First-principles data

CdO (Fm-3m), -1.5% biaxial strain in the (111) plane / SevenNet-0 (machine-learned potential) / energy relative to the unstrained cell 3.717 meV/atom / mean in-plane stress, positive in tension -2.925 GPa